First-principles data

## SrScCuTe3 in Cmcm, neutral Cu on the Te site (3-fold site), 36-site supercell, all Δμ = 0 relative to the elemental phases
DFT-PBEsol results
ΔEf: 3.16 eV

## triclinic iridium ditelluride, Sb replacing Te (site 3 of 5), 1 out of 30
DFT (r2SCAN) results
cell length a: 3.989 Å
b-axis lattice constant: 6.816 Å
unit-cell edge length c: 14.61 Å
average of the 3 shortest interatomic distances from the doping site: 2.658 Å
atomic volume change ΔΩ/Ω0: -0.301 %

## Na3Sr3Sb2Bi, (10-10)-oriented film, roughly 14 angstroms thick, using the ordered phase's crystallographic axes, outermost strontium atoms replaced by europium
HISS results
theoretical Eg: 1.10 eV

## ErCo2Ge2 (1 0 0) in I4/mmm, 7.8 Å thick
DFT-PBEsol results
⟨dNN⟩: 2.412 Å
slab thickness d between the centres of the outermost atoms: 6.226 Å
minimum atomic pair distance r_min: 2.261 Å

## NbPdGe in P-62m
MGGAC results
electronic DOS in a window of about ±0.4 eV centered on the Fermi energy: 0.693 states/eV per atom

## CsPO3 in Pnma, neutral O vacancy (2-fold site), 40-atom cell
DFT (r2SCAN) results
average displacement of first-nearest-neighbor atoms away from the defect site: -0.293 Å
largest displacement magnitude among host-lattice atoms: 0.549 Å

## Zr3AlCN in P-3m1, Hf replacing Zr (next to 3 C), 1 out of 18
hybrid DFT (HSE06) results
ΔE_sub: -0.02 eV

## La2Pd4Zn3In in P-4m2, neutral Pd vacancy (site 2 of 3), 30-site supercell, all Δμ = 0 relative to the elemental phases
DFT (r2SCAN) results
ΔEf: 1.29 eV

## Ni7B3 in P6_3mc
hybrid DFT (HSE06) results
electronic DOS in a window of about ±0.4 eV centered on the Fermi energy: 0.330 states/eV per atom

## Au2SnBi, (001)-oriented film, approximately 8 Å in thickness, {10-10}-oriented in the parent hexagonal frame, indium in place of the outermost bismuth
hybrid DFT (HSE06) results
workfunction: 3.97 eV

## Sc2SiS, (11-20)-oriented film, approx. thickness: 7 Å, orientation: {110} (parent cubic basis), substitution: In for outermost Sc
DFT-PBEsol results
workfunction: 4.15 eV

## Ta3NbV2C3 in Cm, neutral C vacancy (next to 2 Nb, 3 Ta and 1 V), 27-site supercell, all Δμ = 0 relative to the elemental phases
hybrid DFT (HSE06) results
remark: doubtful: it includes the strain energy of another functional's geometry
ΔEf: 3.02 eV

## Pd5Ag3 in Cmmm
rVV10 results
electronic DOS in a window of about ±0.4 eV centered on the Fermi energy: 0.886 states/eV per atom

## TaWSSe3 in Cm, Sb replacing Se (site 1 of 6), 1 out of 12
r2SCAN+D3(BJ) results
electronic DOS in a window of about ±0.4 eV centered on the Fermi energy: 0.292 states/eV per atom

## half-Heusler TiPtGe in F-43m, Rh substituting for Ti, 1 in 8
r2SCAN+SOC results
remark: doubtful: the moment doesn't fit the electron count, so bands are partly filled on this k-mesh
net spin magnetization integrated over the cell: 0.742 μ_B
largest atomic spin magnetic moment: 0.426 μ_B
max. abs. orbital moment on a single atom: 0.198 μ_B

## TaNbWMo in Cmm2, Zr replacing Ta, 1 out of 9
hybrid DFT (HSE06) results
remark: doubtful
electronic DOS in a window of about ±0.4 eV centered on the Fermi energy: 0.591 states/eV per atom

## TiMo3 in Fm-3m, (110) surface, 11.0 Å film
r2SCAN+SOC results
remark: doubtful
electronic DOS in a window of about ±0.2 eV centered on the Fermi energy: 0.849 states/eV per atom

## Mg3InAlN4 in Cc
hybrid DFT (HSE06) results
theoretical width of the largest electronic gap close to EF: 2.315 eV
theoretical HOMO-LUMO gap: 2.315 eV

## Ti6Ni2N (1 0 0) in C2/m, 10.1 Å thick
DFT-PBEsol results
γ_surf: 2.60 J m⁻²

## LaCoIr in Imma, Pt replacing Co, doped with 12.5% platinum
optB88-vdW results
electronic DOS in a window of about ±0.4 eV centered on the Fermi energy: 1.056 states/eV per atom

## Mo2Ga2C in P6_3/mmc, Zn replacing Mo, 1 out of 16
WC results
electronic DOS in a window of about ±0.4 eV centered on the Fermi energy: 0.390 states/eV per atom

## Ta6Nb6PdPt3 in R3
DFT-PBEsol results
mean atomic volume: 16.9 Å³/atom

## MnCo2Ge in Fm-3m, Na substituting for Ge, 25% Na
DFT (LDA) results
electronic DOS in a window of about ±0.4 eV centered on the Fermi energy: 0.686 states/eV per atom
near-EF spin polarization: 48.81 %
net spin magnetization integrated over the cell: 17.24 μ_B
largest atomic spin magnetic moment: 2.815 μ_B

## Sn5GeS6, atomically thin sheet
MACE-MPA-0 (machine-learned potential) results
enthalpy of mixing from the two-dimensional end members GeS and SnS of the same structure type: 1.067 meV per atom